DFT results

Crystal; System; Theory; Ru 4d contribution to the orbital occupied by the extra electron in the rearranged anion [%]; C 2p contribution to the orbital occupied by the extra electron in the rearranged anion [%]; C 2s contribution to the orbital occupied by the extra electron in the rearranged anion [%]; O 2p contribution to the orbital occupied by the extra electron in the rearranged anion [%]; Excess-electron orbital weight outside the occupied shells of the isolated atoms (rearranged anion) [%]; Spatial extent (rms radius) of the excess-electron orbital in the anion at its rearranged geometry [Å]
gaseous Ru(C4H6)(CO)3; name: (butadiene)tricarbonylruthenium; ωB97M-V//ωB97X-D3(BJ); 40; 27; 12; 9; 9; 1.9